Computed values

Formula & Space group & Case & Functional & Remark & WF [eV] \\
\hline
CuGaGe(110) surface & F-43m, cubic & slab thickness = 8.2 Å & LDA & - & 4.68 \\
AuPd2InSn2 & P-3m1 & (10-10) surface, 7.9 Å film & GGA-PBEsol & - & 4.52 \\
Ti5Ru4Pd(110) surface & P4/mmm, tetragonal & slab thickness = 8.7 Å & GGA-PBEsol & - & 4.49 \\
LaPtBN & P4/nmm & (100) surface, 7.6 Å film & GGA-PBEsol & - & 3.16 \\
Ti3Ga & - & (111) surface slab, t ≈ 9 Å, outermost Ga atoms replaced with Zn & GGA-PBEsol & - & 4.38 \\
Y3Pt2Ni & - & (110) surface slab, approximately 12 Å thick, {110} in cubic notation, with gold replacing the outermost platinum & SG4 & doubtful & 3.10 \\
YMn2Ge2(100) surface & I4/mmm, tetragonal & slab thickness = 7.8 Å & HSE & doubtful & 4.24 \\
Ba4Au3 & - & (10-11) surface slab, t ≈ 9 Å, outermost Ba atoms replaced with La & HSE & - & 2.65 \\
AuAg(001) surface & Imma, orthorhombic & slab thickness = 10.1 Å & r²SCAN & doubtful & 4.56 \\
Pd2AgCuIn(11-20) surface & R3m, rhombohedral & slab thickness = 4.3 Å & GGA-PBEsol & - & 4.49 \\
CrMn3Te8 & R-3m, rhombohedral & nanosheet, 1 monolayer & HSE & - & 5.09 \\
Fe2PdNi6 & - & (001) surface slab, ca. 7 Å thick, in the ordered crystal's own setting, outermost Ni sites occupied by Mn & GGA-PBEsol & - & 3.88 \\
TaRuCoZn(110) surface & F-43m, cubic & slab thickness = 8.5 Å & BLYP & - & 3.99 \\
Zr2Ta3Si4(010) surface & P21/c, monoclinic & slab thickness = 13.6 Å & HSE & - & 3.61 \\
TaNi2Te3 & P21/m, monoclinic & nanosheet, 1 monolayer & HSE06+D3(BJ) & - & 4.78 \\
BaZn2Al(11-20) surface & R3m, rhombohedral & slab thickness = 8.7 Å & sX-LDA & - & 2.94 \\
MoAl & P4/nmm & (100) surface, 6.4 Å film & HSE & - & 3.87 \\
Pt6Ni5P(001) surface & Immm, orthorhombic & slab thickness = 11.5 Å & HSE & doubtful & 4.92 \\
Zr2Ti3Ni2(110) surface & C2/m, monoclinic & slab thickness = 14.3 Å & GGA-PBEsol & - & 3.93 \\
La2InGa(110) surface & P4/mmm, tetragonal & slab thickness = 5.4 Å & r2SCAN+rVV10+SOC & - & 2.90 \\
La3Pt4Ge2(110) surface & C2/m, monoclinic & slab thickness = 8.0 Å & BEEF-vdW & - & 3.57 \\
ZrMn2B2(100) surface & I4/mmm, tetragonal & slab thickness = 11.8 Å & LDA & - & 3.94 \\
Ba2IrNiZn6 & R-3m & (11-20) surface, 13.2 Å film & LDA & - & 2.61 \\
SrPdGa2(10-10) surface & R-3m, rhombohedral & slab thickness = 9.9 Å & r²SCAN & - & 3.21 \\
AlBAs2(11-20) surface & R3m, rhombohedral & slab thickness = 5.5 Å & r2SCAN+D3(BJ) & doubtful & 5.17 \\
Y7Pd2S2 & - & (010) surface slab, ca. 15 Å thick, in the ordered crystal's own setting, outermost Y sites occupied by Bi & r²SCAN & - & 4.42 \\
Ti5Co & P63/mmc & (10-10) surface, 9.4 Å film & GGA-PBEsol & - & 3.89 \\
Ba2TaO4(001) surface & I4/mmm, tetragonal & slab thickness = 19.9 Å & GGA-PBEsol & - & 2.39 \\
YTiGe(100) surface & I4/mmm, tetragonal & slab thickness = 8.0 Å & r2SCAN+rVV10 & - & 3.59 \\
MnAsSe & - & (001) surface slab, thickness: approx. 8 Å, indexing: ordered cell & HSE & doubtful & 4.63 \\
Pd3Al(101) surface & I4/mcm, tetragonal & slab thickness = 4.4 Å & r²SCAN & - & 4.96 \\
CuAl3(11-20) surface & R-3m, rhombohedral & slab thickness = 4.2 Å & HSE & - & 4.37 \\